First-principles data

DFT-r2SCAN gives ordered Sr0.25Ca0.75B4O7 [#6] an atomic volume of 8.2 Å^3/atom. r2SCAN+rVV10 gives HgAu2(CN)4 [#12] an atomic volume of 17.3 Å^3/atom. Experiment gives VF4 (P21/c) a formation enthalpy of -335.4 kcal/mol (298 K). r2SCAN+U+rVV10 gives VF4 [#109] an E_f of -2.97 eV/atom. r2SCAN+D4 gives NH2Se2Br2 [#2] a magnetic moment of 0.00 μ_B/atom. DFT-r2SCAN predicts that CaFe2SiN4 [#31] has an atomic volume of 11.8 Å^3/atom. DFT-r2SCAN gives Zr5Al4 [#193] a calculated energy band gap of 0.00 eV. DFT-HSE06 gives SrCdHf2O6 [#146] a calculated energy band gap of 4.42 eV. r2SCAN+U gives AgCoF3 [#167] a maximum on-site magnetic moment of 2.63 Bohr magnetons, a μ_0M of 0.00 T and a min(E_non-FM) − E_FM of -34 meV per magnetic atom.